DFT results

At the r2SCAN+rVV10 with HSE06 band edges level, an As dopant on a W site (As_W) in 2H-WS2 [P63/mmc] (remark: this method missed its lab check on levels) shows a zero-phonon energy for electron capture at a centre of charge 0 of 1.16 eV, a relaxation energy E_rel (electron capture, initial charge 0) of 0.02 eV and a PL FWHM (300 K, electron capture, initial charge 0) of 0.08 eV.
According to HSE06 hybrid DFT, Al at an interstitial site (Al_i) in bixbyite Y2O3 (remark: a lower state may be missing; this method missed its lab check on levels) has a ZPL for capture of a valence-band hole (initial charge state +2) of 4.27 eV, a Franck-Condon shift dFC for capture of a hole by a center of charge +2 of 1.12 eV, a mean phonon energy Eph for capture of a hole by the +2 charge state of 52 meV, a lower bound on the HR factor for hole capture at charge +2 of 21.7, a classical energy barrier for hole capture by multiphonon emission at charge +2 of 2.21 eV and a peak photon energy emitted if hole capture by the +2 charge state is radiative of 3.15 eV.
At the r2SCAN with HSE06 band edges level, a Ru dopant on a Pb site (Ru_Pb) in tetragonal PbTiO3 [P4mm] shows a zero-phonon energy for electron capture at a centre of charge +1 of 1.56 eV, a relaxation energy E_rel (electron capture, initial charge +1) of 0.78 eV, a ⟨ħω⟩ (e⁻ capture, initial q = +1) of 58 meV, a lower bound on the electron–phonon coupling strength (Huang–Rhys S) for electron capture at defect charge +1 of 13.5, a classical NMP barrier (e⁻ capture, initial charge state +1) of 0.19 eV and a PL FWHM (300 K, electron capture, initial charge +1) of 0.56 eV.
At the HSE06 hybrid DFT level, K on Al's site in zinc-blende AlAs [F-43m] (remark: may be too deep; not converged with the cell's size) shows a zero-phonon energy for electron capture at a centre of charge 0 of 1.22 eV, a relaxation energy E_rel (electron capture, initial charge 0) of 0.54 eV, a ⟨ħω⟩ (e⁻ capture, initial q = 0) of 26 meV, a lower bound on the electron–phonon coupling strength (Huang–Rhys S) for electron capture at defect charge 0 of 20.6, a classical NMP barrier (e⁻ capture, initial charge state 0) of 0.22 eV and an Eem (radiative e⁻ capture, initial charge 0) of 0.69 eV.
According to r2SCAN+rVV10 with HSE06 band edges, Al at an interstitial site (Al_i) in wurtzite CdS (remark: a lower state may be missing; the guest may have taken a host atom's site; an unsure finite-size correction; a charge may not be stable) has a ZPL for capture of a valence-band hole (initial charge state +2) of 1.47 eV, a Franck-Condon shift dFC for capture of a hole by a center of charge +2 of 0.50 eV, a mean phonon energy Eph for capture of a hole by the +2 charge state of 30 meV, a classical energy barrier for hole capture by multiphonon emission at charge +2 of 0.47 eV and a PL FWHM (300 K, hole capture, initial charge +2) of 0.40 eV.
According to r2SCAN with HSE06 band edges, a Co dopant on a Si site (Co_Si) in zinc-blende Ge0.5Si0.5 [F-43m] (remark: this method missed its lab check on levels) has a zero-phonon energy for electron capture at a centre of charge 0 of 0.58 eV.
At the DD-RSH-CAM level, a Re dopant on a Mo site (Re_Mo) in 2H-MoTe2 [P63/mmc] shows a ZPL for capture of a valence-band hole (initial charge state 0) of 0.70 eV, a Franck-Condon shift dFC for capture of a hole by a center of charge 0 of 0.22 eV, a mean phonon energy Eph for capture of a hole by the 0 charge state of 15 meV, a lower bound on the HR factor for hole capture at charge 0 of 14.9, a classical energy barrier for hole capture by multiphonon emission at charge 0 of 0.25 eV and a peak photon energy emitted if hole capture by the 0 charge state is radiative of 0.47 eV.
According to HSE06 hybrid DFT, a Zr dopant on a Ca site (Zr_Ca) in cubic CaF2 has a ZPL for capture of a valence-band hole (initial charge state +1) of 6.21 eV, a Franck-Condon shift dFC for capture of a hole by a center of charge +1 of 1.71 eV, a mean phonon energy Eph for capture of a hole by the +1 charge state of 55 meV, a lower bound on the HR factor for hole capture at charge +1 of 31.0, a classical energy barrier for hole capture by multiphonon emission at charge +1 of 2.97 eV and a peak photon energy emitted if hole capture by the +1 charge state is radiative of 4.50 eV.
At the r2SCAN with HSE06 band edges level, Ag at an interstitial site (Ag_i) in polar orthorhombic HfO2 [Pca21] (remark: a lower state may be missing; the carriers may be the host's own) shows a ZPL for capture of a valence-band hole (initial charge state -1) of 4.12 eV, a Franck-Condon shift dFC for capture of a hole by a center of charge -1 of 0.99 eV, a mean phonon energy Eph for capture of a hole by the -1 charge state of 57 meV, a lower bound on the HR factor for hole capture at charge -1 of 17.5, a classical energy barrier for hole capture by multiphonon emission at charge -1 of 2.46 eV and a PL FWHM (300 K, hole capture, initial charge -1) of 0.63 eV.
At the r2SCAN with HSE06 band edges level, P at an interstitial site (P_i) in cubic Dy2O3 (remark: a lower state may be missing) shows a ZPL for capture of a valence-band hole (initial charge state -1) of 3.39 eV, a Franck-Condon shift dFC for capture of a hole by a center of charge -1 of 1.03 eV, a mean phonon energy Eph for capture of a hole by the -1 charge state of 55 meV, a lower bound on the HR factor for hole capture at charge -1 of 18.8, a classical energy barrier for hole capture by multiphonon emission at charge -1 of 1.36 eV and a PL FWHM (300 K, hole capture, initial charge -1) of 0.63 eV.
According to r2SCAN with HSE06 band edges, a Ga dopant on a C site (Ga_C) in 4H-SiC (at the 2b Wyckoff position with 4 Si nearest neighbours, average distance 1.88 Å) (remark: this method missed its lab check on levels) has a ZPL for capture of a valence-band hole (initial charge state -1) of 1.80 eV, a Franck-Condon shift dFC for capture of a hole by a center of charge -1 of 0.34 eV, a mean phonon energy Eph for capture of a hole by the -1 charge state of 81 meV, a lower bound on the HR factor for hole capture at charge -1 of 4.2, a classical energy barrier for hole capture by multiphonon emission at charge -1 of 1.58 eV and a PL FWHM (300 K, hole capture, initial charge -1) of 0.41 eV.
According to r2SCAN with HSE06 band edges, P at an interstitial site (P_i) in α-Al2O3 (remark: a lower state may be missing; not converged with the cell's size; an unsure finite-size correction) has a zero-phonon energy for electron capture at a centre of charge +4 of 5.83 eV, a relaxation energy E_rel (electron capture, initial charge +4) of 2.65 eV, a ⟨ħω⟩ (e⁻ capture, initial q = +4) of 79 meV, a classical NMP barrier (e⁻ capture, initial charge state +4) of 0.96 eV and a PL FWHM (300 K, electron capture, initial charge +4) of 1.13 eV.
At the HSE06 hybrid DFT level, C on Ge's site in Ge4Se3S [P-1] (an ordered alloy, on the 2i site with 3 Se neighbours at a mean 2.55 Å) shows a zero-phonon energy for electron capture at a centre of charge +1 of 0.81 eV, a relaxation energy E_rel (electron capture, initial charge +1) of 0.36 eV, a ⟨ħω⟩ (e⁻ capture, initial q = +1) of 19 meV, a lower bound on the electron–phonon coupling strength (Huang–Rhys S) for electron capture at defect charge +1 of 18.6, a classical NMP barrier (e⁻ capture, initial charge state +1) of 0.14 eV and an Eem (radiative e⁻ capture, initial charge +1) of 0.45 eV.
At the DD-RSH-CAM level, W at an interstitial site (W_i) in cubic AlSb (remark: a lower state may be missing; a less sure level; this method missed its lab check on levels) shows a zero-phonon energy for electron capture at a centre of charge +1 of 1.17 eV, a relaxation energy E_rel (electron capture, initial charge +1) of 0.14 eV, a ⟨ħω⟩ (e⁻ capture, initial q = +1) of 31 meV, a lower bound on the electron–phonon coupling strength (Huang–Rhys S) for electron capture at defect charge +1 of 4.5, a classical NMP barrier (e⁻ capture, initial charge state +1) of 1.90 eV and an Eem (radiative e⁻ capture, initial charge +1) of 1.03 eV.
According to r2SCAN with HSE06 band edges, Co at an interstitial site (Co_i) in alpha-BeO (remark: a lower state may be missing; the guest may have taken a host atom's site) has a zero-phonon energy for electron capture at a centre of charge +2 of 6.15 eV, a relaxation energy E_rel (electron capture, initial charge +2) of 1.61 eV and a PL FWHM (300 K, electron capture, initial charge +2) of 0.90 eV.
At the DD-RSH-CAM level, F on O's site in ceria (CeO2) [Fm-3m] (remark: this method missed its lab check on levels) shows a ZPL for capture of a valence-band hole (initial charge state 0) of 3.42 eV, a Franck-Condon shift dFC for capture of a hole by a center of charge 0 of 1.03 eV, a mean phonon energy Eph for capture of a hole by the 0 charge state of 65 meV, a lower bound on the HR factor for hole capture at charge 0 of 16.0, a classical energy barrier for hole capture by multiphonon emission at charge 0 of 1.39 eV and a peak photon energy emitted if hole capture by the 0 charge state is radiative of 2.39 eV.
According to DD-RSH-CAM, Pt on Si's site in diamond cubic Si [Fd-3m] (remark: not converged with the cell's size) has a zero-phonon energy for electron capture at a centre of charge +1 of 0.73 eV.
According to r2SCAN with HSE06 band edges, a C dopant on a Hf site (C_Hf) in ordered Hf0.5Zr0.5O2 [P-1] (ordered alloy) (remark: a charge may not be stable) has a ZPL for capture of a valence-band hole (initial charge state -1) of 4.34 eV, a Franck-Condon shift dFC for capture of a hole by a center of charge -1 of 2.03 eV, a mean phonon energy Eph for capture of a hole by the -1 charge state of 94 meV, a lower bound on the HR factor for hole capture at charge -1 of 21.5, a classical energy barrier for hole capture by multiphonon emission at charge -1 of 0.66 eV and a PL FWHM (300 K, hole capture, initial charge -1) of 1.06 eV.
At the r2SCAN with HSE06 band edges level, Mg at an interstitial site (Mg_i) in bixbyite Sc2O3 (remark: a lower state may be missing; the carriers may be the host's own) shows a ZPL for capture of a valence-band hole (initial charge state +1) of 4.64 eV, a Franck-Condon shift dFC for capture of a hole by a center of charge +1 of 1.03 eV, a mean phonon energy Eph for capture of a hole by the +1 charge state of 62 meV, a lower bound on the HR factor for hole capture at charge +1 of 16.6, a classical energy barrier for hole capture by multiphonon emission at charge +1 of 3.16 eV and a PL FWHM (300 K, hole capture, initial charge +1) of 0.65 eV.
At the DD-RSH-CAM level, H at an interstitial site (H_i) in ordered PbZr0.5Ti0.5O3 [R3m] (remark: a lower state may be missing; this method missed its lab check on levels) shows a ZPL for capture of a valence-band hole (initial charge state 0) of 3.26 eV, a Franck-Condon shift dFC for capture of a hole by a center of charge 0 of 1.06 eV, a mean phonon energy Eph for capture of a hole by the 0 charge state of 81 meV, a lower bound on the HR factor for hole capture at charge 0 of 13.1, a classical energy barrier for hole capture by multiphonon emission at charge 0 of 1.14 eV and a peak photon energy emitted if hole capture by the 0 charge state is radiative of 2.20 eV.
According to DD-RSH-CAM, a Sb dopant on an Al site (Sb_Al) in ordered In0.125Al0.875N [Cm] (ordered-alloy cell, site 2a, N coordination number 4, mean interatomic distance to these N atoms 1.91 Å) (remark: a charge may not be stable) has a ZPL for capture of a valence-band hole (initial charge state +1) of 3.33 eV, a Franck-Condon shift dFC for capture of a hole by a center of charge +1 of 1.13 eV, a mean phonon energy Eph for capture of a hole by the +1 charge state of 72 meV, a lower bound on the HR factor for hole capture at charge +1 of 15.7, a classical energy barrier for hole capture by multiphonon emission at charge +1 of 1.08 eV and a peak photon energy emitted if hole capture by the +1 charge state is radiative of 2.21 eV.
According to HSE06 hybrid DFT, an Al dopant on a Ge site (Al_Ge) in orthorhombic GeSe (remark: a charge may not be stable; not checked against measurements) has a ZPL for capture of a valence-band hole (initial charge state -1) of 0.72 eV, a Franck-Condon shift dFC for capture of a hole by a center of charge -1 of 0.44 eV, a mean phonon energy Eph for capture of a hole by the -1 charge state of 13 meV, a lower bound on the HR factor for hole capture at charge -1 of 33.6 and a classical energy barrier for hole capture by multiphonon emission at charge -1 of 0.04 eV.
According to r2SCAN with HSE06 band edges + a polaron self-interaction correction, Sc on Si's site in Si2ON2 [Cmc21] (remark: this method missed its lab check on levels) has a zero-phonon energy for electron capture at a centre of charge 0 of 5.23 eV, a relaxation energy E_rel (electron capture, initial charge 0) of 1.07 eV, a ⟨ħω⟩ (e⁻ capture, initial q = 0) of 85 meV, a lower bound on the electron–phonon coupling strength (Huang–Rhys S) for electron capture at defect charge 0 of 12.6, a classical NMP barrier (e⁻ capture, initial charge state 0) of 4.02 eV and a PL FWHM (300 K, electron capture, initial charge 0) of 0.74 eV.
At the DD-RSH-CAM level, a Zr dopant on an Al site (Zr_Al) in ordered Ga0.125Al0.875N [Cm] (ordered alloy, Wyckoff position 4b, coordinated by 4 N at an average distance of 1.89 Å) (remark: a lower state may be missing; this method missed its lab check on levels) shows a ZPL for capture of a valence-band hole (initial charge state 0) of 5.10 eV, a Franck-Condon shift dFC for capture of a hole by a center of charge 0 of 0.80 eV, a mean phonon energy Eph for capture of a hole by the 0 charge state of 78 meV, a lower bound on the HR factor for hole capture at charge 0 of 10.3, a classical energy barrier for hole capture by multiphonon emission at charge 0 of 5.79 eV and a peak photon energy emitted if hole capture by the 0 charge state is radiative of 4.30 eV.